Crystal	Space group	Method	Unscreened plasma energy of free electrons [eV]	Lowest plasmon [eV]	Sunlight absorbed by an opaque piece [%]	Daylight through a 10 nm film [%]	Width of hyperbolic range [eV]	Mean interband ε2 from 800 to 2500 nm
MnTiAs2	P-3m1	r2SCAN meta-GGA	4.28	19.09	48	28	0.00	20